Calculations on Li5Zn2Ni3In5O15 in Imm2, No. 44 with r2SCAN yield a largest atomic moment of 1.62 μB, a magnetisation of 0.00 T and a lead of parallel spins over the best other order of -63 meV per magnetic atom.